First-principles data

Ta3C2 (P-3m1) by r2SCAN => average volume per atom 12.8 Å³/atom
ordered In₀.₄Al₀.₆As₀.₄Sb₀.₆ (R3m, No. 160) by SevenNet-0 (machine-learned potential) (remark: without LO-TO splitting) => ω_max(Γ) 308 1/cm
Co₃NiSi₈ (Pm-3m, No. 221), +4.5% (110) biaxial strain by r2SCAN => electron-phonon interaction constant lambda 0.424, electronic mean free path at T = 300 K 9.998 nm
Ta2SiGe3 (Cm), on the lattice of Mo2SiGe3 by r2SCAN => room-temperature resistivity 8.5 μΩ-cm; vs experiment: unstrained TaGe1.5Si0.5 (alloy, P6222): resistivity 46 μΩ cm (298 K)
ordered ThNI₀.₇₅Br₀.₂₅ (I4mm, No. 107) by r2SCAN => frequency of the lowest Γ-point optical mode (negative values denote imaginary frequencies) 55.84 1/cm, direction-averaged optical dielectric constant 5.195, long-wavelength index of refraction (isotropic average) 2.279, refractive index difference ne − no -0.324
Cd3Be2S4Se (R3m) by SG4 => average volume per atom 20.8 Å³/atom
SrAsH (P2₁/m, No. 11), +1.6% (010) biaxial strain by PBEsol => frequency of the lowest Γ-point optical mode (negative values denote imaginary frequencies) 58.90 1/cm
BaNb₂O₆ (C2/m, No. 12) by SevenNet-l3i5 (machine-learned potential) => compression modulus 81 GPa
AsF4 (P1), at 1.5 GPa by evGW0@r²SCAN => calculated smallest direct gap 9.255 eV
Ti₂Rh (I4/mmm, No. 139) by AM05 => DOS within ~0.2 eV of EF 0.468 states/eV per atom, average vF 4.161 10⁵ m/s
Li2MgCl2Br2 (Cmmm) by HSE06 => CBM effective mass 0.34 mₑ
ordered In₀.₈Al₀.₂P₀.₄As₀.₆ (R3m, No. 160) by r2SCAN => E_form -0.42 eV atom⁻¹
Sn3As4 (I-43d) by r2SCAN => frequency of the lowest Γ-point optical mode (negative values denote imaginary frequencies) 38.20 1/cm
TaZrC₂ (P-6, No. 174) by SOGGA => average volume per atom 13.0 Å³/atom
MgTiRhIn (F-43m, No. 216) by LAK => average volume per atom 17.3 Å³/atom
CaFeOS (P2₁, No. 4), -1.2% (100) biaxial strain by PET-OMat-S+D3(BJ) (machine-learned potential) => maximum zone-centre vibrational frequency of the computational cell 553.2 1/cm, total energy per atom referenced to zero strain 2.084 meV/atom, average in-plane stress (tensile positive) -1.617 GPa